DFT results

According to transition-state theory on r2SCAN+rVV10 (no better than guessing on published processes), the initial uptake of Hf(NO3)4 with no inhibitor on pair of bare Cu(111) and, as its reference, amorphous Ta2O5 with 4.7 OH/nm² (precursor at 10 Pa) (remark: this method missed its lab check on sticking probabilities; first steps on ideal surfaces, not a film's selectivity; one patch of a glass that a learned potential made; the slab has a lower form; this approach missed its lab check on selectivity; uptake on Cu(111) may be too high; uptake on Ta2O5 may be too high) has a decadic logarithm of the uptake rate ratio r(Cu(111))/r(Ta2O5) at 150 °C of 0.0, a decadic logarithm of the uptake rate ratio r(Cu(111))/r(Ta2O5) at 250 °C of 0.0 and a decadic logarithm of the uptake rate ratio r(Cu(111))/r(Ta2O5) at 350 °C of 0.0.